DFT results

compound & space group & theory & result \\
\hline
monoclinic CoGe & - & DFT (r2SCAN) & interband part of Im ε(ω) at a photon energy of 0.5 eV 26; interband part of Im ε(ω) at a photon energy of 0.75 eV 20; interband part of Im ε(ω) at a photon energy of 1 eV 19; interband part of Im ε(ω) at a photon energy of 1.25 eV 22; interband part of Im ε(ω) at a photon energy of 1.5 eV 21; interband part of Im ε(ω) at a photon energy of 2 eV 15 \\
Y2Sc3 & R-3m & DFT (r2SCAN) & interband part of Im ε(ω) at a photon energy of 3 eV 10; interband part of Im ε(ω) at a photon energy of 5 eV 2.8 \\
Sc6AuGa5 & Cmmm & DFT (r2SCAN) & interband part of Im ε(ω) at a photon energy of 0.5 eV 27; interband part of Im ε(ω) at a photon energy of 0.75 eV 25; interband part of Im ε(ω) at a photon energy of 1 eV 30; interband part of Im ε(ω) at a photon energy of 1.25 eV 36; interband part of Im ε(ω) at a photon energy of 1.5 eV 30; interband part of Im ε(ω) at a photon energy of 2 eV 23 \\
strontium nickel platinum nitride Sr2NiPtN & P4/mmm, No. 123 & DFT (r2SCAN) & interband part of Im ε(ω) at a photon energy of 0.5 eV 17; interband part of Im ε(ω) at a photon energy of 0.75 eV 8.9; interband part of Im ε(ω) at a photon energy of 1 eV 9.9; interband part of Im ε(ω) at a photon energy of 1.25 eV 11; interband part of Im ε(ω) at a photon energy of 1.5 eV 11; interband part of Im ε(ω) at a photon energy of 2 eV 11 \\